* AlO (space group Imm2), on the lattice of GaO: DFT-PBEsol (remark: doubtful) conduction-band effective mass 0.35 mₑ
* AlGa₄BAs₄Sb₂ (space group Cm, #8): DFT-HSE06 conduction-band effective mass 0.09 mₑ
* C14H14N4O4 (space group P-1), +1.5% biaxial strain in the (001) plane: rVV10 (remark: doubtful) conduction-band effective mass 3.37 mₑ
* Ag₂PbGeO₄ (space group I222, #23), at 12 GPa: DFT-r2SCAN conduction-band effective mass 0.70 mₑ
* Li₆H₂ClF₃ (space group Cm, #8): DFT-r2SCAN conduction-band effective mass 0.72 mₑ
* ordered GaSe₀.₇₅S₀.₂₅ (space group Cm, #8), +2.25% shear strain between [010] and [100]: PBEsol+D3(BJ) conduction-band effective mass 0.14 mₑ
* Al₂Ba₃O₆ (space group I4/mmm, #139): rMGGAC conduction-band effective mass 1.04 mₑ
* C2H9N11O8 (space group C2/c), at 0.5 GPa: HSE06+D3(BJ) conduction-band effective mass 4.79 mₑ
* Y₂C₃N₆ (space group C2/m, #12): vdW-DF conduction-band effective mass 0.81 mₑ
* AgSrTeBr (space group P4/nmm, #129): DFT-HSE06 conduction-band effective mass 0.20 mₑ
* Cu4Sb4Se3STe4 (space group Pm): rev-vdW-DF2 (remark: doubtful: the gap is so narrow that the bands may be inverted) conduction-band effective mass 0.08 mₑ
* MnTlBr₃ (space group Pm-3m, #221): DFT-PBEsol (remark: doubtful) conduction-band effective mass 1.04 mₑ
* GeH₃Cl (space group Cmc2₁, #36): MGGAC conduction-band effective mass 0.63 mₑ
* Ca3GeO5 (space group P-43m), -1.5% biaxial strain in the (001) plane, other dimensions held: DFT-PBEsol conduction-band effective mass 0.42 mₑ
* ordered In₀.₂₅Al₀.₇₅Te (space group P6₃mc, #186): rev-vdW-DF2 conduction-band effective mass 0.33 mₑ
* Ga₂Mg₂O₅ (space group P6₃/mmc, #194), on the lattice of Mg2In2O5: SCAN conduction-band effective mass 0.24 mₑ
* InCd₂KS₄ (space group I-42m, #121): DFT-PBEsol conduction-band effective mass 0.17 mₑ
* Mg2Cd3S4Te (space group R3m): DFT-PBEsol (remark: doubtful: the gap is so narrow that the bands may be inverted) conduction-band effective mass 0.15 mₑ
* ordered LiLuPdSn₀.₅Si₀.₅ (space group R3m, #160), on the lattice of Li2Lu2Pd2SiGe: DFT-HSE06 conduction-band effective mass 0.38 mₑ
* Al₂SbAsS₆Se₂ (space group P1, #1): DFT-r2SCAN conduction-band effective mass 0.79 mₑ
* ZnAl4Sb4S (space group R3m): rSCAN conduction-band effective mass 0.18 mₑ
* Ta₂BaSe₂S₄ (space group Cm, #8): MS-B86bl conduction-band effective mass 0.95 mₑ
* C₆H₈N₈O₈ (space group C2/m, #12), at 4.5 GPa: rVV10 conduction-band effective mass 1.25 mₑ
* CrBiCl₆ (space group C2, #5): r²SCAN+rVV10 conduction-band effective mass 2.17 mₑ
* ordered InSe₀.₅S₀.₅ (space group P2₁/m, #11): DFT-r2SCAN conduction-band effective mass 0.15 mₑ
* ZrAl₂BaO₆ (space group P2₁/c, #14), at 5 GPa: DFT-PBEsol (remark: doubtful) conduction-band effective mass 0.51 mₑ
* Zn3Hg2SeTe4 (space group R3m): DFT-r2SCAN (remark: doubtful: the gap is so narrow that the bands may be inverted) conduction-band effective mass 0.04 mₑ
* C4H12CuN2O4 (space group P21/c), at 1 GPa: r²SCAN+D3(BJ) (remark: doubtful: two programs disagree under rVV10) conduction-band effective mass 4.49 mₑ
* Ta₂Mg₂SrO₈ (space group R3m, #160): DFT-r2SCAN conduction-band effective mass 0.51 mₑ
* Ba3GeTe4 (space group P4/mmm): DFT (LDA) conduction-band effective mass 0.19 mₑ
* ordered PbMo₀.₅W₀.₅O₄ (space group I-4, #82): DFT-r2SCAN conduction-band effective mass 1.18 mₑ
* Lu₂MgO₄ (space group Cmce, #64): DFT-HSE06 conduction-band effective mass 0.36 mₑ